One He atom in InGaZnO4 (amorphous) (at one cell's bottleneck, in a ring of 1 Ga, 2 In, 1 Zn and 4 O atoms, centred 1.52 Å from the nearest atom of the undisturbed glass, closest contact He to O 2.07 Å, at the transition state) was studied in r²SCAN+rVV10 (remark: a learned potential made the glass), where its Bader charge on He equals -0.06 e, its maximum displacement d_max of any glass atom equals 0.65 Å and its strain energy stored in the glass equals 0.52 eV.

Within r²SCAN+rVV10, one He atom in low-density non-crystalline SiO2 (at one cell's bottleneck, in a ring of 9 Si and 9 O atoms, centred 2.69 Å from the nearest atom of the undisturbed glass, closest contact He to O 2.71 Å, at the transition state) (remark: the glass is a bond-switching model) is found to have a Bader charge on He of -0.01 e, a maximum displacement d_max of any glass atom of 0.03 Å and a strain energy stored in the glass of 0.00 eV.

One He atom in hydrogenated amorphous silicon carbide (SiC:H) with 42% H (modelled as Si40C44H60) (at one cell's lowest site, centred 2.12 Å from the nearest atom of the undisturbed glass, closest contact He to H 2.13 Å, at rest) was studied in r²SCAN+rVV10 (remark: the glass is a bond-switching model), where its Bader charge on He equals -0.02 e, its maximum displacement d_max of any glass atom equals 0.06 Å and its strain energy stored in the glass equals 0.00 eV.

Within r²SCAN+rVV10, one He atom in a-BN with sp² hybridization (at one cell's bottleneck, in a ring of 6 B and 6 N atoms, centred 1.81 Å from the nearest atom of the undisturbed glass, closest contact He to N 2.02 Å, at the transition state) (remark: the glass is a bond-switching model) is found to have a Bader charge on He of -0.05 e, a maximum displacement d_max of any glass atom of 0.22 Å and a strain energy stored in the glass of 0.31 eV.